Simulation summary

At the HSE level, a rhombohedral MnSc2SnO6(10-14) slab (R3) (O termination above 2 O, from the bulk band edges) shows an E_vac − E_CBM of 3.04 eV.